Simulation summary

amorphous InGaZnO4 of low density (5.24 g/cm³), In atom (neighbours O at 2.09, 2.09, 2.15, 2.15 and 2.25 Å; nearest metal Ga at 2.88 Å; 4.61 Å from the defect) at an O vacancy holding one H (charge 0; as H on metal; the missing O was bonded to 2 In and 2 Zn; nearest metals Zn at 1.8 Å, Zn at 2.0 Å, Ga at 3.3 Å, In at 3.3 Å and In at 3.4 Å)
functional: r2SCAN meta-GGA
remark: not checked against measurements; a learned potential made the glass; it may ionize in a larger cell; this method's Ga and In couplings were 30 to 70% too small in two measured radicals; the isotropic part lacks core polarization; this form is never the stable one in HSE06
isotropic ¹¹⁵In hyperfine coupling: 121 MHz
principal ¹¹⁵In hyperfine value (smallest in size): 117 MHz
principal ¹¹⁵In hyperfine value (middle in size): 118 MHz
principal ¹¹⁵In hyperfine value (largest in size): 127 MHz

a-In–Ga–Zn–O with cation ratio In:Ga:Zn = 1:1:2, In atom (neighbours O at 2.05, 2.09, 2.13, 2.16 and 2.18 Å; nearest metal Zn at 2.94 Å; 4.96 Å from the defect) at an O vacancy with one H 3.4 Å away (charge 0; as H on metal; the missing O was bonded to 2 Ga and 1 Zn; the metals nearest to the vacant site are Ga at 1.3 Å, Ga at 2.0 Å, Zn at 2.6 Å, Zn at 3.1 Å and Zn at 3.4 Å)
functional: LAK on r2SCAN geometries
remark: not checked against measurements; a learned potential made the glass; the isotropic part lacks core polarization; this form is never the stable one in HSE06
isotropic ¹¹⁵In hyperfine coupling: 75.2 MHz
principal ¹¹⁵In hyperfine value (smallest in size): 72.3 MHz
principal ¹¹⁵In hyperfine value (middle in size): 73.4 MHz
principal ¹¹⁵In hyperfine value (largest in size): 80.1 MHz